We ran DD-RSH-CAM on an arsenic substitutional on oxygen in cubic Dy2O3 (remark: further charges may be stable; 4f levels left out) and found that its transition level above valence band (+3/+1) is 3.21 eV, its transition level below conduction band (+3/+1) is 3.70 eV, its transition level above valence band (+1/-1) is 4.44 eV and its transition level below conduction band (+1/-1) is 2.47 eV.